Computed values

* orthorhombic BaCaSnSb2 [Cmc2_1]: r2SCAN+rVV10 me* 0.42 m0